Computed values

r2SCAN meta-GGA gives Cs2SmReN4 (space group Pmn2_1) a mass per unit volume of 6.22 g/cm3 and an E_hull (compound itself excluded from the hull) of -5 meV atom⁻¹.
r2SCAN meta-GGA predicts that ScZr3N (space group Pm-3m) has a mass per unit volume of 5.80 g/cm3, an E_hull (compound itself excluded from the hull) of 105 meV atom⁻¹, an atomisation energy per atom of 5.95 eV/atom and an electronic DOS g(EF) of 0.89 per eV per atom.
r2SCAN+rVV10 gives SrPtH4 (space group C2/c) a mass per unit volume of 6.63 g/cm3, an E_hull (compound itself excluded from the hull) of -29 meV atom⁻¹ and an atomisation energy per atom of 3.53 eV/atom.
r2SCAN+U predicts that Ni4TaNb3Sb4O24 (space group P2) has a mass per unit volume of 6.38 g/cm3 and an E_hull (compound itself excluded from the hull) of 24 meV atom⁻¹.
r2SCAN meta-GGA predicts that cubic antiperovskite Ni3ZnN has a mass per unit volume of 8.21 g/cm3, an E_hull (compound itself excluded from the hull) of -8 meV atom⁻¹, an atomisation energy per atom of 4.22 eV/atom and an electronic DOS g(EF) of 0.48 per eV per atom.
r2SCAN+rVV10 predicts that IrSbAs (space group P21/c) has a mass per unit volume of 10.92 g/cm3, an E_hull (compound itself excluded from the hull) of -30 meV atom⁻¹ and an atomisation energy per atom of 5.01 eV/atom. Measurements on IrSbAs (P21/c) find a density of 11.04 g/cm³ (arsenopyrite, 298 K).
r2SCAN meta-GGA predicts that ZrMnFe4 (space group F-43m) has a mass per unit volume of 7.42 g/cm3, an E_hull (compound itself excluded from the hull) of 4 meV atom⁻¹, an atomisation energy per atom of 4.71 eV/atom and an electronic DOS g(EF) of 0.87 per eV per atom.
r2SCAN meta-GGA gives Cr3Tc2C4 (space group R3m) a mass per unit volume of 7.95 g/cm3, an E_hull (compound itself excluded from the hull) of 113 meV atom⁻¹, an atomisation energy per atom of 5.86 eV/atom and an electronic DOS g(EF) of 0.50 per eV per atom.